DFT (PBEsol) predicts that GaNi$_{7}$As$_{2}$ (100) (I4/mmm) (slab thickness = 7.2 Å) (remark: doubtful: the cells may differ in a second way, such as a distortion that only some of them made, so their differences needn't come from the stated change) has a surface energy per unit area of 1.61 J m-2.
DFT (PBEsol) predicts that Ni$_{3}$CdO$_{4}$ (Pm$\bar{3}$n) has an electronic DOS in a window of about ±0.4 eV centered on the Fermi energy of 0.410 states/eV per atom.
HSE03 predicts that a sheet of Te2As2Se (R-3m) (1 layer) has a conduction band minimum below the vacuum level of 3.94 eV.
DD-r²SCANH gives a neutral Cd-on-Sr antisite in Rb2SrCdAs2 (P-4m2) (24-atom cell) a computed largest spacing between adjacent energy levels near the Fermi level of 1.266 eV and a computed highest occupied to lowest unoccupied eigenvalue gap of 1.266 eV.